{"formula": "Cs2KOBr", "sg": "P4/mmm", "xc": "GGA-PBEsol", "elastic tensor component C13 [GPa]": 8.23, "elastic tensor component C33 [GPa]": 42.67, "elastic tensor component C44 [GPa]": 8.65, "Poisson's ratio (Voigt–Reuss–Hill average)": 0.265, "isotropic aggregate VP [km/s]": 2.879, "S-wave velocity of the polycrystalline material [km/s]": 1.628}
{"formula": "tetragonal Sn₄S₅", "sg": "I4/m", "case": "+1.2% biaxial strain in the (110) plane", "xc": "r²SCAN", "volume per atom [Å³/atom]": 24.8}
{"formula": "tetragonal ordered In₀.₈Al₀.₂P", "sg": "I-4", "xc": "PET-OMat-S (machine-learned potential)", "volume per atom [Å³/atom]": 25.1}
{"formula": "Ba2Sr2P2O", "sg": "I4/mmm", "case": "-1% biaxial strain in the (001) plane", "xc": "r²SCAN", "frequency of the lowest Γ-point optical mode (negative values denote imaginary frequencies) [1/cm]": 58.37}
{"formula": "orthorhombic ordered CsK₀.₅Rb₀.₅Se₀.₅S₀.₅", "sg": "I2₁2₁2₁", "xc": "HSE", "volume per atom [Å³/atom]": 43.7}
{"formula": "trigonal Cd₃Zn₃S₂Se₄", "sg": "P3m1", "xc": "r²SCAN", "volume per atom [Å³/atom]": 24.6}
{"formula": "GeS2", "sg": "I-42d", "case": "-1.2% biaxial strain in the (110) plane", "xc": "HSE", "remark": "without LO-TO splitting", "highest Γ-point phonon frequency [1/cm]": 416}
{"formula": "tetragonal CaSn₂As", "sg": "P4/mmm", "case": "on the lattice of CaSn2Sb", "xc": "r²SCAN", "remark": "without LO-TO splitting", "highest Γ-point phonon frequency [1/cm]": 162}
{"formula": "t-Se", "xc": "HSE06+D3", "lattice constant a [Å]": 4.568, "c-axis length [Å]": 4.898, "D_calc [g/cm^3]": 4.444, "mean nearest-neighbour (NN) spacing [Å]": 2.349, "shortest bond length from Se to its first coordination sphere [Å]": 2.349, "distance from Se to its farthest first-shell neighbor [Å]": 2.349, "observed": "a = 4.366, c = 4.959 Å (hexagonal, 298 K), density 4.8 g/cm³ (hexagonal, 300 K)"}
{"formula": "rhombohedral ordered MgIn₁.₅Al₀.₅O₄", "sg": "R-3m", "xc": "r²SCAN", "frequency of the lowest Γ-point optical mode (negative values denote imaginary frequencies) [1/cm]": 88.96, "orientation-averaged phonon thermal conductivity at room temperature [W/m·K]": 16.76, "lattice contribution to the thermal conductivity normal to the c axis at room temperature [W/m·K]": 16.78, "κL,c(300 K) [W/m·K]": 16.70, "average lattice thermal conductivity of the isotopically pure crystal at room temperature [W/m·K]": 16.82}
{"formula": "tetragonal ZrTaGa", "sg": "P4/nmm", "xc": "HSE", "computed E_gap [eV]": 0.00}
{"formula": "cubic HfAuCd₂", "sg": "F-43m", "xc": "SCAN", "volume per atom [Å³/atom]": 19.0}